{"formula": "monoclinic hafnium oxide", "case": "barium-for-hafnium substitution neighboring a titanium-for-hafnium substitution, charge -1, spin 1/2, about C1 symmetry, nucleus: Hf with 7 O at 2.04 to 2.20 Å, 2.15 Å from the atom with the most spin", "xc": "HSE06", "remark": "this charge is never the stable one; the isotropic part lacks core polarization", "isotropic ¹⁷⁷Hf hyperfine coupling a [MHz]": -11.2, "axial ¹⁷⁷Hf hyperfine coupling b (A∥ = a + 2b) [MHz]": -0.59}